1. CoNb4W5 (P4/mmm): DFT-r2SCAN density of states within about 0.2 eV of the Fermi level 0.514 states/eV per atom, spin polarisation near the Fermi level 8.83 %, largest spin moment on one atom 1.778 μB
2. AlPtV (P63/mmc), on the lattice of MnPtAl: AM05+SOC density of states within about 0.2 eV of the Fermi level 1.185 states/eV per atom, largest spin moment on one atom 0.395 μB, largest orbital moment on one atom, in size 0.014 μB
3. CrRu3V4 (P4/mmm), on the lattice of V4CrFe3: DFT-PBEsol density of states within about 0.2 eV of the Fermi level 0.897 states/eV per atom
4. RuO2 (P42/mnm): MS-B86bl density of states within about 0.2 eV of the Fermi level 0.492 states/eV per atom
5. PdSn (P6/mmm): vdW-DF-cx (remark: doubtful) density of states within about 0.2 eV of the Fermi level 0.581 states/eV per atom
6. Cu5Hg (P4/mmm): BEEF-vdW density of states within about 0.2 eV of the Fermi level 0.311 states/eV per atom, energy relative to the P-62m structure -7.70 meV/atom
7. 1T-MoS2: rSCAN density of states within about 0.2 eV of the Fermi level 0.404 states/eV per atom, mean Fermi velocity 3.944 10⁵ m/s
8. BiCaF6 (C2/m): DFT (LDA) density of states within about 0.2 eV of the Fermi level 0.560 states/eV per atom